Sc5Sb in Cmmm, no. 65
functional: DFT (r2SCAN)
antimony site moment: -0.05 μB

MoEu2Ba3O9 in C2/m, no. 12
functional: DFT (r2SCAN)
europium site moment: 5.87 μB

LaYIn3 in Cmcm
functional: DFT (r2SCAN)
yttrium site moment: 0.16 μB

Tl2NiBr5 in I4mm
functional: r2SCAN+U+rVV10
nickel site moment: 1.29 μB

K5PuF9 in Cmc21
functional: r2SCAN+U
plutonium site moment: 3.56 μB

Co5Nb in Cmmm, no. 65
functional: DFT (r2SCAN)
niobium site moment: -0.36 μB

Zn2Ni9Sc in P4/mmm, no. 123
functional: DFT (r2SCAN)
scandium site moment: -0.09 μB

V3Tl2KF12 in R-3m, no. 166
functional: r2SCAN+U
vanadium site moment: 1.51 μB

Mo3U2Si4 in P2_1/c, no. 14
functional: DFT (r2SCAN)
uranium site moment: 1.97 μB

Tl2U2TiS6 in C2/m
functional: r2SCAN+rVV10
uranium site moment: 2.16 μB
titanium site moment: 0.88 μB

LaFe4B in P6/mmm
functional: DFT (r2SCAN)
boron site moment: -0.22 μB

Rb2PuB2O6 in R-3m, no. 166
functional: DFT (r2SCAN)
plutonium site moment: 3.57 μB

MnNi3 in P63/mmc
functional: DFT (r2SCAN)
manganese site moment: 3.57 μB
nickel site moment: 0.76 μB
experimental value: MnNi3 (phase not stated): ordered moment = 0.3 μB (for Ni, ordered alloy, average Ni moment); MnNi3 (Cu3Au type, ordered, Pm-3m): ordered moment = 3.18 μB (for Mn, 298 K, neutron diffraction)

AgNiSr6 in P-31c, no. 163
functional: DFT (r2SCAN)
nickel site moment: -0.20 μB

PaSc3K4S8 in R-3m, no. 166
functional: DFT (r2SCAN)
scandium site moment: 0.09 μB
protactinium site moment: 1.00 μB

NiBO3 in R-3c, no. 167
functional: r2SCAN+U
nickel site moment: 1.28 μB
oxygen site moment: -0.08 μB